gaseous FeBr(CO), name: bromo(carbonyl)iron / CCSD(T)//ωB97X-D3(BJ) (remark: not checked against measurements) / vertical ionisation energy (VIE) 8.66 eV / adiabatic IP 8.10 eV / EA_vert 1.44 eV / electron affinity (adiabatic) 1.69 eV / first VDE of the corresponding monoanion 1.78 eV
electron-impact ion-pair formation from gas-phase SnH2(OH2) producing SnH2⁻ and H2O⁺ / r2SCAN-D4//ωB97X-D3(BJ) (remark: not checked against measurements) / thermodynamic threshold (T = 0 K) 11.56 eV